First-principles data

r²SCAN gives orthorhombic Nb6Ta4MoTi [Imm2] an avg. distance from Ta to its 8 NNs of 2.851 Å.
DFT-LDA gives monoclinic Zr5Ru [C2/m] (remark: doubtful: it includes the strain energy of another functional's geometry) a ΔEf of -0.16 eV atom⁻¹.
GGA-PBEsol gives a Pt atom occupying a Pd lattice site in tetragonal Nb6VPd [I4/mmm] (1 out of 4) a density of states within about 0.4 eV of the Fermi energy of 1.000 states/eV per atom.
r²SCAN predicts that a neutral As monovacancy (site 3 of 4) in rhombohedral InAl5As6 [R3] (24-atom host supercell) (remark: doubtful) has a net spin magnetic moment per cell of 1.017 μB.
r²SCAN predicts that a neutral Ca-on-Bi antisite in Ca4PtBiO [I4mm] (35-atom cell, from the pure elements) has an E_form of 4.70 eV.
HSEsol predicts that the (100) surface of MnFeCoNi [I-4m2] (3.5 Å film) has a density of states within about 0.2 eV of the Fermi energy of 0.162 states/eV per atom, a spin polarization around the Fermi energy of 57.33 % and a maximum local spin moment of 4.215 μB.
BEEF-vdW predicts that the orthorhombic ordered Cd0.5Hg0.5Se0.5Te0.5 (110) surface [Pmc2_1] (t_film = 7.7 Å) has an ionization potential of 5.54 eV.
rVV10 gives a S atom occupying a Te lattice site (next to 3 In) in monoclinic ordered In0.75Ga0.25Te0.25Se0.75 [Cm] (1 out of 6) a ΔE_sub of -0.90 eV.
DFT-LDA gives trigonal PoSbBr [P3m1] a lowest optical phonon frequency at Γ (imaginary shown as negative) of 75.28 cm^-1.
r²SCAN+SOC predicts that a B atom occupying a C lattice site (site 2 of 2) in rhombohedral TiMoC [R3m] (1 out of 8) has a ΔE_sub of 0.70 eV.
GGA-PBEsol gives a Bi atom occupying a Se lattice site in tetragonal ordered Mg0.5Cd0.25Hg0.25Se [I-42m] (1 out of 16) (remark: doubtful) a ΔE_sub of 2.68 eV.
r²SCAN predicts that a Ge atom occupying an In lattice site (10-fold site) in hexagonal BaRh2In9 [P6/mmm] (1 out of 18) has a unit cell dimension a of 8.919 Å, a c lattice constant of 4.293 Å, an average nearest-neighbor distance at the 10-coordinate dopant site of 3.103 Å and a relative change in volume per atom of -0.375 %.
DFT-LDA predicts that Sb substituting for Mg in MgCu2O3 [Pmmn] (1 in 8) (remark: doubtful: it includes the strain energy of another functional's geometry) has a ΔE_sub of 4.19 eV.
GGA-PBEsol gives rhombohedral K4BeP2 [R-3m] a ΔEf of -0.37 eV atom⁻¹.
HSE predicts that trigonal Ru3As2 [P-3m1] has a density of states within about 0.4 eV of the Fermi energy of 0.416 states/eV per atom.
GGA-PBEsol gives an In atom occupying a Mg lattice site in tetragonal Mg2GdAg [I4/mmm] (1 out of 16) a density of states within about 0.4 eV of the Fermi energy of 1.153 states/eV per atom, a net spin magnetic moment per cell of 0.000 μB and a maximum local spin moment of 7.163 μB.
MS-B86bl gives a Sr atom occupying a Rb lattice site in cubic Rb2PtH6 [Fm-3m] (1 out of 16) (remark: doubtful: the moment doesn't fit the electron count, so bands are partly filled on this k-mesh) a net spin magnetic moment per cell of 0.777 μB and a maximum local spin moment of 0.024 μB.
PET-OMat-S (machine-learned potential) gives Ir substituting for Ga in Ga2Te5 [I4/m] (1 in 8) a ΔE_sub of 1.83 eV.
r²SCAN gives monoclinic Y2Ni8InSnAl4 [C2/m] a ΔEf of -0.40 eV atom⁻¹.
r²SCAN+D3(BJ) predicts that a neutral O monovacancy (next to 1 Cd, 1 Mg and 2 Sn) in monoclinic ordered Mg0.5Cd0.5Sn2O3 [Cm] (36-atom supercell, referenced to the pure elements) has an E_form of 4.31 eV.
GGA-PBEsol gives a neutral In monovacancy in tetragonal ordered TiIn0.5Ga0.5 [P4/mmm] (32-atom host supercell) a density of states within about 0.4 eV of the Fermi energy of 0.840 states/eV per atom.
HSE predicts that monoclinic Sr2Zr3O8 [C2/m] has a unit cell dimension a of 11.85 Å, a lattice parameter b of 6.561 Å and a c lattice constant of 5.481 Å.
rMS-RPBEl gives the cubic MoMnFeAl (110) surface [F-43m] (t_film = 8.2 Å) a total magnetic moment per atom of 0.50 μB/atom.
GGA-PBEsol predicts that tetragonal HfZn8 [I4/mmm] has a bulk modulus K of 103 GPa.